Computed values

crystal, space group, case, method, remark, substitution energy [eV]
Mo3CrCN3, P3m1, "O substituting for C, 1 in 4", revTPSS, doubtful: it includes the strain energy of another functional's geometry, -1.2
niobium phosphide (NbP), "I4_1md, tetragonal", "Ta atom occupying a Nb lattice site (TaNb), 1 in 18", PBE, -, 0.1
InAg3O2, "R-3m, rhombohedral", "Hg atom occupying an In lattice site (HgIn), 1 in 4", LDA, doubtful: it includes the strain energy of another functional's geometry, 0.7
Ru2Al3, "I4/mmm, tetragonal", "Cd atom occupying an Al lattice site (CdAl) (next to 9 Al and 5 Ru), 1 in 27", PBE, doubtful: it includes the strain energy of another functional's geometry, 2.5